Calculated properties

hydroxylated (0001) surface of α-quartz SiO2 with 9.7 geminal silanol groups nm⁻², etch step (*O)2Si(OH)2 + HF(g) + NH3(g) → (*O)SiF(OH)2 + *OH + NH3(g) (HF breaking the Si-O back bond, with NH3 as the proton's relay), surface unit cell of 1.44 nm²
functional: r2SCAN+rVV10
remark: this method missed its lab check on barriers; a lower path may exist
forward activation barrier starting from the adsorbed reactant: 1.44 eV

fluorinated β-Ga2O3(010), θ(F) = 11.6 nm⁻², ligand transfer F* + Si(CH3)3(NMe2) → NMe2* + SiF(CH3)3, which hands NMe2 to a top Ga atom (originally bonded to 3 F and 2 O), surface unit cell of 1.37 nm²
functional: r2SCAN+rVV10
remark: this method missed its lab check on barriers; the surface is metastable, as it has a lower form
forward activation barrier starting from the adsorbed reactant: 1.03 eV
transition state energy with respect to the separated reactants: -0.82 eV
reverse reaction barrier with the products still adsorbed: 0.47 eV